DFT results

With r2SCAN on HSE06 geometries, we obtain for iron on the gallium site adjacent to a nitrogen vacancy in hexagonal GaN (charge +3, spin 5/2, about C3v symmetry, nucleus: Ga with 4 N at 1.93 to 2.08 Å, 4.41 Å from the atom with the most spin) (remark: the isotropic part lacks core polarization; in a test radical the isotropic part was over 25% off the all-electron value) an isotropic hyperfine parameter a(⁶⁹Ga) of 11.3 MHz and a dipolar hyperfine coupling T(⁶⁹Ga) (A∥ = A_iso + 2T) of 2.37 MHz.